Calculated properties

- Ca$_{2}$ZnGa$_{3}$Al$_{4}$ [P-4m2]: TM (remark: doubtful) density of states within about 0.4 eV of the Fermi level 0.240 states/eV per atom
- Zr$_{3}$Pd$_{3}$GeSi$_{2}$ [Imm2]: SevenNet-l3i5 (machine-learned potential) elastic Debye temperature 271.4 K
- FeMn$_{5}$Pt$_{4}$ [Amm2]: PET-OMat-S (machine-learned potential) (remark: doubtful: it relaxed to a cell whose proportions differ from the given one's by over 8%) energy of formation -0.13 eV/atom
- La3InSn3 [P-1], neutral La vacancy (8-fold site), 28-atom cell: r²SCAN density of states within about 0.4 eV of the Fermi level 0.607 states/eV per atom
- Be2Y2SiO7 [P-421m], (100) surface, 10.9 Å film: HISS electron affinity 1.17 eV
- MoCoP [Pnma], neutral $\mathrm{Vac_{Mo}}$, 24-atom cell, from the pure elements: GGA-PBEsol defect formation energy 1.25 eV
- InAl$_{2}$GaBP$_{5}$ [Cm]: PET-OMat-S (machine-learned potential) shear modulus (Hill average) 43.05 GPa, Young's modulus (Hill average) 109.5 GPa, highest zone-centre vibration of the computed cell 697.2 cm⁻¹, energy of mixing from InGa3BP5 and InAl3BP5 in the R3m structure 1.528 meV/atom, Poisson's ratio (Hill average) 0.272, Vickers hardness (empirical estimate) 6.500 GPa
- In3Ga3P2As4 [P3m1], Si substituting for In (next to 4 P), 1 in 9: HSE computed widest gap near the Fermi level 0.587 eV, computed gap between filled and empty levels 0.000 eV
- PtNi$_{2}$ [Cmcm]: LDA density of states within about 0.2 eV of the Fermi level 1.673 states/eV per atom, spin polarisation near the Fermi level -53.95 %, largest spin moment on one atom 0.679 μB
- KN2O2SF5 [P21/m], Se substituting for S, 1 in 4: BEEF-vdW (remark: doubtful: it includes the strain energy of another functional's geometry) substitution energy 0.33 eV
- CaWF$_{6}$ [Fm-3m], (001) slab, 12.6 Å film: r²SCAN mean distance to the nearest neighbour 1.993 Å, distance between the film's outermost nuclei 12.32 Å, shortest distance between two atoms 1.855 Å
- NaLiO2 [Cm]: r²SCAN volume 10.1 Å³/atom